First-principles data

1. Pb3Si2C3 (P3m1, No. 156), nanosheet, thickness of 2 layers: rev-vdW-DF2 (remark: doubtful) vacuum work function 4.14 eV
2. Sc2Ge2S5, S-site Br (next to 3 Sc) in a sheet, 1/20 substitution: PBE (remark: doubtful) vacuum work function 4.61 eV
3. ZrHfN2 (I4_1/amd, No. 141), (0 0 1) face, 9.1 Å thin film: PBE vacuum work function 2.15 eV
4. hexagonal sodium bismuthide (P6_3/mmc, No. 194), (0001) face, 11.2 Å thin film: HSE06 (remark: doubtful: the k-mesh, or the interpolation on it, may be too coarse) vacuum work function 3.93 eV